formula & case & theory & remark & result \\
\hline
C out-diffusion at the Ni-terminated δ-Ni$_{2}$Si(100) surface & axes b < a < c, 1.9 C atoms/nm², from its most stable site 2.15 to 4.3 Å deep to that up to 2.15 Å deep & r2SCAN+rVV10 on rescaled rev-vdW-DF2 geometries & not checked against measurements; the saddle leads to a state with a displaced host atom & overall ΔE‡ (no ZPE correction) 0.70 eV \\
(0001)-oriented beta-Si$_{3}$N$_{4}$ with surface concentrations of 6.0 NH$_{2}$/nm2 and 6.0 NH/nm2 & reaction N-H* + SiBr4 → N-SiBr3* + HBr (first ligand exchange), A$_{cell}$ = 1.50 nm² & rev-vdW-DF2//r2SCAN+rVV10 & r2SCAN+rVV10 missed its lab check on barriers; includes a rearrangement after desorption & overall energy barrier including desorption (largest rise from any state to a subsequent one) 0.32 eV \\